Q: What does transition-state theory on HSE06-D3(BJ)//r²SCAN+rVV10 with a ωB97M-V cluster correction give for the etch step (*Si)2(*SiBr)SiBr + H2O(g) → (*Si)2SiBr(OH) + *SiHBr (H2O breaking the Si-Si dimer bond) on Br-Si(100) surface (2×1, 1 Br on each dimer atom) (simulation cell of 1.18 nm²) (remark: r2SCAN+rVV10 missed its lab check on barriers)?
A: The log10(r/s⁻¹) for barrier crossing per vacant site from the gas at 1 Torr and 25 °C is -24.7, the log10(r/s⁻¹) for barrier crossing per vacant site from the gas at 1 Torr and 250 °C is -13.2, the log10(r/s⁻¹) for barrier crossing per vacant site from the gas at 1 Torr and 600 °C is -7.0, the log10 of the forward rate constant (s⁻¹) at 25 °C, starting from the adsorbed reactant is -19.2 and the log10 of the forward rate constant (s⁻¹) at 250 °C, starting from the adsorbed reactant is -7.1.